First-principles data

When AgCsKSb (space group Ama2, no. 40) is calculated with r²SCAN (remark: doubtful), the hole mass (harmonic mean over directions) is 1.886 m_e.